First-principles data

- ZrRuCoGa (F-43m): r²SCAN density of states within about 0.4 eV of the Fermi level 0.205 states/eV per atom